Calculated properties

Task: estimate the GGA-PBEsol result for RuCoSi2 (P21, No. 4).
Answer: minimum distance between any two atoms 2.305 Å

Q: What does GGA-PBEsol give for WMo5 (P2/m, No. 10)?
A: The minimum distance between any two atoms is 2.707 Å.